DFT results

[anisotropic Eliashberg theory in r²SCAN] Ni6SiAs in Cmcm: superconducting temperature by anisotropic Eliashberg theory in r2SCAN = 0.0 K
[anisotropic Eliashberg theory in r²SCAN] LaAuTl2 in I4/mmm: superconducting temperature by anisotropic Eliashberg theory in r2SCAN = 2.2 K
[anisotropic Eliashberg theory in r²SCAN] LiCu2Si in Fm-3m: superconducting temperature by anisotropic Eliashberg theory in r2SCAN = 0.0 K
[anisotropic Eliashberg theory in r²SCAN] Ho3Rh3Ga8 in Immm: superconducting temperature by anisotropic Eliashberg theory in r2SCAN = 2.7 K
[anisotropic Eliashberg theory in r²SCAN] Er2Ir3Sn5 in Cmc21: superconducting temperature by anisotropic Eliashberg theory in r2SCAN = 0.2 K
[anisotropic Eliashberg theory in r²SCAN] InZr4N3 in P63/mmc: superconducting temperature by anisotropic Eliashberg theory in r2SCAN = 0.3 K
[anisotropic Eliashberg theory in r²SCAN] HoCoGe3 in Cmmm: superconducting temperature by anisotropic Eliashberg theory in r2SCAN = 4.1 K
[anisotropic Eliashberg theory in r²SCAN] Tb3Ag3Ga8 in Immm: superconducting temperature by anisotropic Eliashberg theory in r2SCAN = 0.0 K
[anisotropic Eliashberg theory in r²SCAN] Pr3PdPt2Al3 in P-62m: superconducting temperature by anisotropic Eliashberg theory in r2SCAN = 1.4 K
[anisotropic Eliashberg theory in r²SCAN] LuPtSn in P-62m: superconducting temperature by anisotropic Eliashberg theory in r2SCAN = 0.0 K
[anisotropic Eliashberg theory in r²SCAN] face-centered cubic platinum: superconducting temperature by anisotropic Eliashberg theory in r2SCAN = 2.1 K; vs experiment: superconducting temperature 0.0019 K (only powdered Pt superconducts)
[anisotropic Eliashberg theory in r²SCAN] Cu3SeBr2 in Imm2: superconducting temperature by anisotropic Eliashberg theory in r2SCAN = 0.0 K
[anisotropic Eliashberg theory in r²SCAN] ZrMo7 in P4/mmm: superconducting temperature by anisotropic Eliashberg theory in r2SCAN = 0.2 K
[anisotropic Eliashberg theory in r²SCAN] C40 tantalum disilicide in P6222: superconducting temperature by anisotropic Eliashberg theory in r2SCAN = 0.3 K; vs experiment: superconducting temperature 0.353 K
[anisotropic Eliashberg theory in r²SCAN] Sm3Ga2Sn3 in Cmcm: superconducting temperature by anisotropic Eliashberg theory in r2SCAN = 0.0 K
[anisotropic Eliashberg theory in r²SCAN] BaPtGa in P213: superconducting temperature by anisotropic Eliashberg theory in r2SCAN = 1.0 K
[anisotropic Eliashberg theory in r²SCAN] WAs2 in C2/m: superconducting temperature by anisotropic Eliashberg theory in r2SCAN = 2.0 K
[anisotropic Eliashberg theory in r²SCAN] La3SnN in Pm-3m: superconducting temperature by anisotropic Eliashberg theory in r2SCAN = 1.9 K
[anisotropic Eliashberg theory in r²SCAN] PdAs2 in Pa-3: superconducting temperature by anisotropic Eliashberg theory in r2SCAN = 0.0 K
[anisotropic Eliashberg theory in r²SCAN] Sr2CaSn5 in Cmcm: superconducting temperature by anisotropic Eliashberg theory in r2SCAN = 0.6 K
[anisotropic Eliashberg theory in r²SCAN] Ti2V2C3 in C2/m: superconducting temperature by anisotropic Eliashberg theory in r2SCAN = 0.0 K
[anisotropic Eliashberg theory in r²SCAN] Hf3Ge2 in P4/mbm: superconducting temperature by anisotropic Eliashberg theory in r2SCAN = 1.0 K
[anisotropic Eliashberg theory in r²SCAN] ThNbSi3 in P63/mmc: superconducting temperature by anisotropic Eliashberg theory in r2SCAN = 0.0 K
[anisotropic Eliashberg theory in r²SCAN] CaIrSn in Pnma: superconducting temperature by anisotropic Eliashberg theory in r2SCAN = 0.2 K
[anisotropic Eliashberg theory in r²SCAN] NdRhGe3 in I4mm: superconducting temperature by anisotropic Eliashberg theory in r2SCAN = 0.4 K
[anisotropic Eliashberg theory in r²SCAN] Zr6AgIn in Pm-3: superconducting temperature by anisotropic Eliashberg theory in r2SCAN = 1.8 K
[anisotropic Eliashberg theory in r²SCAN] ZrAl3-type MgPd3: superconducting temperature by anisotropic Eliashberg theory in r2SCAN = 0.1 K
[anisotropic Eliashberg theory in r²SCAN] Th5Rh2 in C2/c: superconducting temperature by anisotropic Eliashberg theory in r2SCAN = 4.2 K
[anisotropic Eliashberg theory in r²SCAN] HfCu4Cd in F-43m: superconducting temperature by anisotropic Eliashberg theory in r2SCAN = 0.0 K
[anisotropic Eliashberg theory in r²SCAN] Mg2Pd5Sb in Pbam: superconducting temperature by anisotropic Eliashberg theory in r2SCAN = 0.0 K
[anisotropic Eliashberg theory in r²SCAN] NaPtGe3 in I4mm: superconducting temperature by anisotropic Eliashberg theory in r2SCAN = 5.0 K
[anisotropic Eliashberg theory in r²SCAN] ScHf2Sn in Cmcm: superconducting temperature by anisotropic Eliashberg theory in r2SCAN = 0.0 K